At the harmonic phonons (r2SCAN+U, with PBEsol+U's Born charges) level, Co₂As₂O₅ [Pccn] shows a softest zone-centre optic mode frequency (r²SCAN+U, negative when imaginary) of 53 cm^-1, a highest zone-centre mode frequency from r²SCAN+U, neglecting LO–TO splitting of 735 cm^-1, a wavenumber of the softest cell-doubling mode from r²SCAN+U (negative when imaginary) of 33 cm^-1, a frequency of the most unstable phonon mode from r²SCAN+U (negative, or 0 if all modes are stable) of 0 cm^-1, an upper limit of the r²SCAN+U phonon spectrum of 738 cm^-1 and an average vibrational frequency from r2SCAN with a Hubbard U correction of 317 cm^-1. At the harmonic phonons (r2SCAN+U, with PBEsol+U's Born charges) level, 21R hexagonal perovskite Ba₇Ca₂Mn₅O₂₀ shows a softest zone-centre optic mode frequency (r²SCAN+U, negative when imaginary) of -29 cm^-1, a highest zone-centre mode frequency from r²SCAN+U, neglecting LO–TO splitting of 882 cm^-1, a wavenumber of the softest cell-doubling mode from r²SCAN+U (negative when imaginary) of -29 cm^-1, a frequency of the most unstable phonon mode from r²SCAN+U (negative, or 0 if all modes are stable) of -29 cm^-1 and an upper limit of the r²SCAN+U phonon spectrum of 901 cm^-1. According to harmonic phonons (r2SCAN+U, with PBEsol+U's Born charges), Cu₂InO₄ [I4₁/a] has a softest zone-centre optic mode frequency (r²SCAN+U, negative when imaginary) of 125 cm^-1, a highest zone-centre mode frequency from r²SCAN+U, neglecting LO–TO splitting of 674 cm^-1, a wavenumber of the softest cell-doubling mode from r²SCAN+U (negative when imaginary) of 70 cm^-1, a frequency of the most unstable phonon mode from r²SCAN+U (negative, or 0 if all modes are stable) of 0 cm^-1, an upper limit of the r²SCAN+U phonon spectrum of 684 cm^-1 and an average vibrational frequency from r2SCAN with a Hubbard U correction of 355 cm^-1. According to r2SCAN+U, harmonic, La₃TmCu₂₈O₄₈ [Fm3̄] (element: Tm) has a softest zone-centre optic mode frequency (r²SCAN+U, negative when imaginary) of 89 cm^-1, a highest zone-centre mode frequency from r²SCAN+U, neglecting LO–TO splitting of 621 cm^-1, a wavenumber of the softest cell-doubling mode from r²SCAN+U (negative when imaginary) of 78 cm^-1, a frequency of the most unstable phonon mode from r²SCAN+U (negative, or 0 if all modes are stable) of 0 cm^-1, an upper limit of the r²SCAN+U phonon spectrum of 621 cm^-1 and an average vibrational frequency from r2SCAN with a Hubbard U correction of 367 cm^-1. According to harmonic phonons (r2SCAN+U, with PBEsol+U's Born charges), In3VO6 [R-3] has a softest zone-centre optic mode frequency (r²SCAN+U, negative when imaginary) of 86 cm^-1, a highest zone-centre mode frequency from r²SCAN+U, neglecting LO–TO splitting of 663 cm^-1, a wavenumber of the softest cell-doubling mode from r²SCAN+U (negative when imaginary) of -128 cm^-1, a frequency of the most unstable phonon mode from r²SCAN+U (negative, or 0 if all modes are stable) of -128 cm^-1 and an upper limit of the r²SCAN+U phonon spectrum of 669 cm^-1. At the harmonic phonons (r2SCAN+U, with PBEsol+U's Born charges) level, SrFe₂Sb₂O₈ [P2₁/c] shows a softest zone-centre optic mode frequency (r²SCAN+U, negative when imaginary) of -26 cm^-1, a highest zone-centre mode frequency from r²SCAN+U, neglecting LO–TO splitting of 802 cm^-1, a wavenumber of the softest cell-doubling mode from r²SCAN+U (negative when imaginary) of -33 cm^-1, a frequency of the most unstable phonon mode from r²SCAN+U (negative, or 0 if all modes are stable) of -33 cm^-1 and an upper limit of the r²SCAN+U phonon spectrum of 804 cm^-1. At the harmonic phonons (r2SCAN+U, with PBEsol+U's Born charges) level, In₃CrF₆ [Pmn2₁] shows a softest zone-centre optic mode frequency (r²SCAN+U, negative when imaginary) of 21 cm^-1, a highest zone-centre mode frequency from r²SCAN+U, neglecting LO–TO splitting of 532 cm^-1, a wavenumber of the softest cell-doubling mode from r²SCAN+U (negative when imaginary) of 15 cm^-1, a frequency of the most unstable phonon mode from r²SCAN+U (negative, or 0 if all modes are stable) of 0 cm^-1, an upper limit of the r²SCAN+U phonon spectrum of 547 cm^-1 and an average vibrational frequency from r2SCAN with a Hubbard U correction of 210 cm^-1. At the harmonic phonons (r2SCAN+U, with PBEsol+U's Born charges) level, Y7Mn8SbTe8O48 [P-1] (element: Sb) shows a softest zone-centre optic mode frequency (r²SCAN+U, negative when imaginary) of 37 cm^-1, a highest zone-centre mode frequency from r²SCAN+U, neglecting LO–TO splitting of 760 cm^-1, a wavenumber of the softest cell-doubling mode from r²SCAN+U (negative when imaginary) of 56 cm^-1, a frequency of the most unstable phonon mode from r²SCAN+U (negative, or 0 if all modes are stable) of 0 cm^-1, an upper limit of the r²SCAN+U phonon spectrum of 763 cm^-1 and an average vibrational frequency from r2SCAN with a Hubbard U correction of 376 cm^-1.